With TASK, we obtain for V_O with added N near the a-Al$_2$O$_3$/a-InGa$_3$Zn$_2$O$_8$ interface (0.4 Å into the amorphous Al2O3 from interface 2) (remark: one site in one model; includes a wider rearrangement of the stack; an unsure charge correction; the same calculation in HSE06 missed its lab check) a trap energy E$_T$ − E$_V$ for the +4/+3 transition, with respect to the a-InGa$_3$Zn$_2$O$_8$ valence band of 0.37 eV and a trap energy E$_T$ − E$_V$ for the +4/+2 transition, with respect to the a-InGa$_3$Zn$_2$O$_8$ valence band of 0.73 eV.